First-principles data

Calculations on BiSAt [#11] (uniaxial strain ε = +1.5% along [100]) with PET-MAD-S 1.6+D3(BJ) (machine-learned potential) yield an energy relative to the unstrained structure of 0.260 meV/atom and a tension-positive uniaxial stress of 0.150 GPa.
With r²SCAN, we obtain for ordered Ba0.5Ca0.5WO4 [#119] (remark: doubtful) a hole effective mass (harmonic mean over directions) of 2.321 m_e.
With DD-r2SCANH, we obtain for MgTl2Cl4 [#12] a calculated band gap of 5.2 eV.
Calculations on Co2RhAl3 [Cmmm] (on the lattice of Ru2RhAl3) with HISS+SOC yield a density of states within about 0.2 eV of the Fermi energy of 0.174 states/eV per atom.
With TPSS, we obtain for ordered Ge0.625Si0.375 [#160] (uniaxial strain ε = +2.4% along [11-20]) a calculated lowest direct bandgap of 0.455 eV.
Calculations on YSc2InN4 [#123] (-1% (001) biaxial strain) with r²SCAN (remark: without LO-TO splitting) yield a highest Γ-point phonon frequency of 553 cm⁻¹.
Calculations on CsCd4P2As [#123] with SG4 yield a C13 of 15.88 GPa, a C33 of 42.09 GPa, a C44 of 11.84 GPa, a Poisson's ratio (Voigt–Reuss–Hill average) of 0.267, a longitudinal sound velocity v_l (polycrystalline) of 3.093 km s⁻¹ and a v_t (polycrystal) of 1.743 km s⁻¹.
Calculations on dialuminum trisulfide [#44] with GGA-PBEsol (remark: without LO-TO splitting) yield a highest Γ-point phonon frequency of 496 cm⁻¹.
With GGA-PBEsol, we obtain for Al3P2As [I-4m2] (+1% biaxial strain in the (110) plane) a calculated band gap of 1.2 eV.
Calculations on In3P2 [R-3m] (on the lattice of In3As2) with r2SCAN+D3(BJ) yield a density of states within about 0.2 eV of the Fermi energy of 0.250 states/eV per atom.
Calculations on NaLi2TlI4 [#65] with GGA-PBEsol yield a calculated band gap of 2.9 eV.
With revPBE0+SOC, we obtain for ThCdNAs [#166] (+1.5% strain along the [11-20] axis, no transverse cell relaxation) a calculated band gap of 1.6 eV.